DFT results

| Compound | Space group | Case | Method | Remark | Result |
|---|---|---|---|---|---|
| Cs2Ca2AsSb | P4mm | - | GGA-PBEsol | - | V/N 39 Å³ per atom |
| Ga5NAs4(1 0 0) slab | Imm2 | 7.7 Å slab | BEEF-vdW | doubtful: it includes the strain energy of another functional's geometry | surface energy 0.5 J m-2 |
| MgNiO2 | Pmmm | - | LDA | - | maximum local spin moment 1.213 μB |
| CuCoS2 | R-3m | - | HISS | - | theoretical E_g^dir 3.023 eV; m_h* (harmonic average over directions) 0.531 m0 |